TiAs in P63/mmc, at 2.5 GPa by DFT-HSE06 => volume per atom 16.6 Å³ per atom
MgHf2Au3 in P4/mmm by N12 => volume per atom 18.3 Å³ per atom
Tl₂HSCl in P4mm by DFT-PBEsol => volume per atom 23.4 Å³ per atom
PbNa₂GeTeSe₃ in Cm by DFT-PBEsol => volume per atom 26.0 Å³ per atom
BaSnS3 in R-3c by PBEsol+D3 => volume per atom 25.0 Å³ per atom
RhNiCuAl3 in P4mm by DFT-PBEsol => volume per atom 12.6 Å³ per atom
MoGeO₂ in R-3m by DFT-r2SCAN => volume per atom 11.8 Å³ per atom
Pd2InF8 in C2/m, +1% uniaxial strain along [010] by DFT-r2SCAN => volume per atom 13.7 Å³ per atom
SrClBr in P2₁/m by optB88-vdW => volume per atom 32.4 Å³ per atom
ordered Sn₀.₂₅Si₀.₇₅ in P3m1 by DFT-r2SCAN => volume per atom 23.5 Å³ per atom
CuGa2AsTe2 in I-4m2 by vdW-DF2 => volume per atom 29.5 Å³ per atom
BeZnSTe in R3m, +1.6% uniaxial strain along [0001] by DFT-PBEsol => volume per atom 21.0 Å³ per atom
Pb₅SnSi₂ in I-4 by PET-OMat-S (machine-learned potential) => volume per atom 36.0 Å³ per atom
V2Os3 in I4/mmm by DFT-PBEsol => volume per atom 13.6 Å³ per atom
lead tin fluoride (PbSnF₄) in Amm2 by SevenNet-0 (machine-learned potential) => volume per atom 18.2 Å³ per atom
RbAgZnSe2 in Cmme by DFT-PBEsol => volume per atom 26.9 Å³ per atom